Task: estimate the HSE03 result for Bi4Se3O4 (Amm2, no. 38) (remark: doubtful).
Answer: harmonic average of the effective mass of holes over crystal directions 0.437 mₑ

Task: estimate the r²SCAN result for Zr2TaNb5S12 (P1) (remark: doubtful).
Answer: harmonic average of the effective mass of holes over crystal directions 3.667 mₑ

Task: estimate the r²SCAN result for Ga3ScO6 (R-3, no. 148).
Answer: harmonic average of the effective mass of holes over crystal directions 1.854 mₑ

Task: estimate the TASK result for RbAgS (P4/nmm, no. 129) (remark: doubtful).
Answer: harmonic average of the effective mass of holes over crystal directions 1.104 mₑ